First-principles data

clean, distorted cubic TaN(100) surface, surface Ta atom (bonded to 4 N, and to C of the adsorbate; 0.7 Å below the adsorbate-free surface's top heavy atom; one of 2 alike) beside reacted CF2 (split into C (on N and Ta) and 2 × F (on Ta)), adsorbate coverage of 0.65 per nm²; PBEsol ΔSCF on r2SCAN+rVV10 geometries (remark: its lab check passed, but had no case like this; the thin slab distorts; the surface is metastable, as it has a lower form; the slab is probably too thin, so it may be 0.4 eV off; other products may be lower); Ta 4f7/2 chemical shift referenced to the substrate's own Ta 4f7/2 line: -0.44 eV
dried amorphous SiO2, with strained, exposed Si and 1.4 free OH per nm², Ta atom (bonded to 5 N, and to O of the surface) of intact adsorbed Ta(NMe2)5, coverage 0.69 per nm²; PBEsol ΔSCF on r2SCAN+rVV10 geometries (remark: not checked against measurements; one small patch, and a learned potential made the glass; the surface is metastable, as it has a lower form; at best metastable, as a reacted form is lower; less sure for a transition metal in a compound); Ta 4f7/2 core-level binding-energy shift relative to Ta with 5 N neighbours in gaseous PDMAT: 1.88 eV